Computed values

* silver cadmium tin selenide (Ag2CdSnSe4) (I-42m), (103) surface, Se-terminated, with Sn beneath, from the bulk band edges: hybrid DFT (HSE06) valence band maximum below the vacuum level 5.86 eV
* ordered AgAlTe1.5S0.5 (110) (C2), Ag-terminated, with Te beneath, from the bulk band edges: hybrid DFT (HSE06) valence band maximum below the vacuum level 5.66 eV